First-principles data

compound, symmetry, functional, remark, highest Γ-point phonon frequency [cm^-1]
BPC₂, P222₁, PBEsol, without LO-TO splitting, 1017
Sr3Ca2O5, C2/m, SevenNet-0+D3(BJ) (machine-learned potential), without LO-TO splitting, 422
CrMo₃C₂N₂, P3̄m1, PBEsol, doubtful; without LO-TO splitting, 719
Sc₃In₂N₅, Immm, MACE-MPA-0 (machine-learned potential), without LO-TO splitting, 583
LiScTe₄, P2₁/c, PBEsol, without LO-TO splitting, 289
Ta2WMo3, Amm2, EAM (force field), without LO-TO splitting, 245
Y2CoAgBi2, R3m, PBEsol, without LO-TO splitting, 190
LaY, P3m1, PBE, without LO-TO splitting, 125